First-principles data

formula  system  theory  remark  result
Pd_6 on clean Si(100)-p(2×2) with buckled dimers  most stable structure located, not reacted with the substrate  r2SCAN+rVV10  this method missed its lab check; an atom lies within the surface; a larger cell may hold a lower, longer shape; rests on an intact structure that is metastable against reacting with the surface; this method wrongly makes the bulk metal magnetic; the flat form isn't level  excess energy per atom relative to the bulk metal -0.10 eV
a 6-atom Nb cluster on bare monoclinic HfO2(-111)  lowest form found, unreacted with the surface  rev-vdW-DF2  the same calculation in r2SCAN+rVV10 missed its lab check  excess energy per atom relative to the bulk metal 1.81 eV; E_4 + E_2 − E_N (adsorbed clusters, N the total number of atoms) 3.12 eV; E_3 + E_3 − E_N (adsorbed clusters, N the total number of atoms) 2.60 eV